Calculated properties

compound, case, method, W–oxo bond order (Wiberg), smallest W–O(hydroxide) Wiberg bond index (WBI), W–OH Wiberg bond order (highest value), lowest W–O(H2O) WBI, WBI_max(W–OH₂)
aqueous-phase [WO(OH)3(H2O)2], "distorted octahedral, doublet", ωB97M-V/SMD//B3LYP-D4 with no outer waters, 1.73, 0.67, 0.77, 0.18, 0.32